First-principles data

GGA-PBEsol gives B-steps, running along a close-packed direction with triangular microfacets, on the (111) surface of Ni in Fm3̄m, no. 225 (no reconstruction, monolayer-high) (remark: not checked against measurements; fitted to a few narrow terraces) a prefactor A of the repulsive energy per unit length A/w² between steps a distance w apart of 108 meV Å.